Calculations on interstitial O near the interface of amorphous Hf0.5Zr0.5O2 on amorphous SiO2 (5.8 Å into the amorphous Hf0.5Zr0.5O2 from interface 2, bonded to 2 O at charge +2, bonded to 1 Hf + 2 Zr at charge -2) with HSE06 (remark: one site in one model; a metastable level; the defect moves or rebonds away from this site; not converged with the cell's size; its depth differs with its charge; this method missed its lab check; includes rebonding) yield a vertical level above valence band of amorphous Hf0.5Zr0.5O2 (charge -1 to -2) of 3.09 eV, a relaxation energy after the vertical transition (charge -1 to -2) of 1.86 eV, a vertical level above valence band of amorphous Hf0.5Zr0.5O2 (charge -2 to -1) of 0.00 eV, a relaxation energy after the vertical transition (charge -2 to -1) of 1.23 eV and a mass-weighted displacement ΔQ between the charge states (-1/-2) of 6.9 amu^½ Å.